Q: What does DFT-r2SCAN give for CoRh2Ga3 (space group P4/mmm)?
A: The bulk modulus is 196 GPa.

Q: What does r2SCAN+U give for Mo2 O12 P3 (space group P1)?
A: The electrons per atom (filled shells, Mo 4d) is 3.6, the band centre from the valence band top (filled shells, Mo 4d) is -4.74 eV, the electrons per atom (filled shells, P 3p) is 1.0, the band centre from the valence band top (filled shells, P 3p) is -6.59 eV, the electrons per atom (filled shells, O 2p) is 5.0 and the band centre from the valence band top (filled shells, O 2p) is -4.40 eV.

Q: What does DFT-r2SCAN give for Al7 Ga4 Y3 (space group C2/m)?
A: The interband ε2 (3 eV) is 21 and the interband ε2 (5 eV) is 6.4.

Q: What does r2SCAN+rVV10 give for C₁₃H₁₀F₂N₂O₃ (space group P1̄)?
A: The nearest neighbours (H–N) is 1.01 Å, the nearest neighbours (H–O) is 1.06 Å, the nearest neighbours (C–H) is 1.08 Å, the nearest neighbours (C–O) is 1.23 Å, the nearest neighbours (C–N) is 1.33 Å and the nearest neighbours (C–F) is 1.35 Å.